First-principles data

According to r²SCAN+rVV10//rev-vdW-DF2, the dissociation of adsorbed HCOOH into CHOH* and O* on Ru(0001) bearing 1.3 hexafluoroacetylacetonate per nm² (1.59 nm² cell, hfac: hexafluoroacetylacetonate) (remark: the same calculation in rev-vdW-DF2 missed its lab check on clean surfaces' barriers) has a reverse barrier height, E_b,rev, from products at infinite separation on the surface of 1.69 eV.
According to optB88-vdW//rev-vdW-DF2, the reaction NiCp2* → Ni(Cp)* + (Cp)* on Al-terminated Ni2Al3(10-11) (remark: the same calculation in rev-vdW-DF2 missed its lab check; DFT didn't follow the whole path; the saddle is mainly another motion than the bond's breaking) has an activation energy from the adsorbed reactant of 1.05 eV and a transition-state level on the energy profile, with the gas-phase reactant as zero of -0.90 eV.
According to LAK on r²SCAN geometries, an In atom (bonded to 4 O; to 6 O without the defect; 3.30 Å from the defect) at interstitial H (charge -1; as a hydroxyl; nearest metals Ga at 2.5 Å, In at 2.6 Å, Ga at 2.8 Å, In at 2.9 Å and Ga at 2.9 Å) in amorphous indium gallium oxide with an atomic In:Ga ratio of 1:2 (remark: such values missed their lab check, which had only other elements; a learned potential made the glass; metals trap two of the electrons, and in HSE06 such forms are almost never as stable as charge +1; includes a lasting rearrangement of the glass) has a C_Q (e²qQ/h) of ¹¹⁵In of -333 MHz.
According to r²SCAN ΔSCF, a Zn atom (neighbours O at 1.90, 1.91 and 2.00 Å; nearest metal Zn at 3.03 Å; 2.76 Å from the defect) at an O vacancy (charge +2; the missing O was bonded to 3 In and 1 Zn; nearest metals In at 2.3 Å, In at 2.4 Å, In at 2.7 Å, Zn at 2.8 Å and Zn at 3.2 Å) in amorphous indium zinc oxide with an atomic In:Zn ratio of 1:5 (remark: not checked against measurements; a learned potential made the glass; without the cell's charged background, about 0.2 eV higher per unit of positive charge) has a Zn 2p core-level binding energy shift relative to the Zn average in the defect-free film of 0.95 eV.
At the r²SCAN+rVV10 level, a regular Hf-O bond near the interface of HfO2 on Si(001) (1.7 Å into the amorphous HfO2 from interface 1, the upper (001) face of Si against HfO2, total charge 0, reaction: among the atoms of Hf-O + HF, a step that breaks Si-O, O-Hf, O-H and Hf-F and forms Si-F, O-H and O-Hf) (remark: one path at one site in one model; an end point may not be fully relaxed; not checked against measurements) shows a ΔE_IS vs. neutral site + HF(g) of -1.07 eV and an energy change from the isolated neutral site and gaseous HF to the final state of 0.43 eV.
At the PBE0-D3(BJ)/SMD//B3LYP-D4 with 12 explicit outer waters level, the equilibrium [Hg(H2O)6]²⁺ + C10H12N2O8⁴⁻ ⇌ [Hg(C10H12N2O8)(H2O)]²⁻ + 5 H2O in aqueous solution (ligand, in any protonation state: ethylenediaminetetraacetate) (remark: the same calculation in ωB97M-V/SMD missed its lab check; the method's mean absolute error on like measurements is 3.3 log units) shows a log10 of the association constant at 25 °C of 36.3.
According to r²SCAN+rVV10, GaMe3 adsorbed on amorphous Si3N4 with 4.3 F and 4.3 NH per nm² (intact molecule, surface coverage 0.86 nm^-2) (remark: one small patch, and a learned potential made the glass; the surface is metastable, as it has a lower form) has a shortest bond from adsorbate Ga to surface N of 2.28 Å and a maximum adsorption-induced Ga–C bond length change of 0.024 Å.
According to HSE06 on r²SCAN+rVV10 geometries, scandium and vanadium co-doped HfO2, monoclinic P21/c polymorph, 9.38% and 9.38% of cation sites respectively (fully relaxed, single Hf26Sc3V3O64 SQS) (remark: not checked against measurements) has a calculated band gap (counting any defect levels) of 3.19 eV.
According to LAK on r²SCAN geometries, a hydroxyl's O at interstitial H (charge +1) in amorphous InGaZnO_x (In/Ga/Zn molar ratio 1/3/6) (remark: such values missed their lab check; a learned potential made the glass; some sites aren't minima in HSE06; some sites include a lasting rearrangement of the glass) has an absolute value of C_Q(¹⁷O), averaged over the 3 sites with 1 In + 1 Zn coordination of 7.07 MHz, an absolute value of C_Q(¹⁷O), averaged over the 6 sites with 1 In + 2 Zn coordination of 4.72 MHz and a mean abs(C_Q) of ¹⁷O over 8 sites coordinated by 3 Zn of 4.80 MHz.
At the HSE06 ΔSCF on r²SCAN+rVV10 geometries level, a C atom (in C4H11O3P; bonded to 2 H and 2 C; C-C 1.52 to 1.53 Å) of reacted BuPO3H2 (bonded to the surface, from which Cl came loose) on chlorine-passivated Si(100)-2×1 surface with a single Cl on every dimer atom (0.42 nm⁻² coverage) (remark: not checked against measurements; other products may be lower) shows a core-level C 1s binding-energy shift (relative to C bonded to 2 H and 2 C in gaseous BuPO3H2, 1.52 and 1.52 Å from its heavy neighbours) of -0.36 eV.
According to RPBE//rev-vdW-DF2, the reaction MoO2(acac)2* → MoO2(CH3C(O)CC(CH3)O)(acac)* + H* on Mo(110) precovered with 1.1 acac per nm² (1.75 nm² cell, acac: acetylacetonate) (remark: the program warned about an electronic state; the barrier may be far too high, as the path may not begin at the reactant's lowest pose; the search may have missed a lower arrangement of the layer) has an activation energy from the adsorbed reactant of 0.63 eV.
At the LAK on r²SCAN geometries level, an O atom (bonded to 3 In and 1 Ga; 2.99 Å from the defect) at interstitial H (charge -1; as a hydroxyl; nearest metals In at 2.6 Å, Zn at 2.6 Å, In at 2.7 Å, Ga at 2.8 Å and Ga at 3.0 Å) in amorphous InGaZnO_x (In/Ga/Zn molar ratio 3/2/1) (remark: such values missed their lab check; a learned potential made the glass; it may ionize in a larger cell; metals trap two of the electrons, and in HSE06 such forms are almost never as stable as charge +1) shows a ¹⁷O quadrupolar coupling constant C_Q of 2.38 MHz.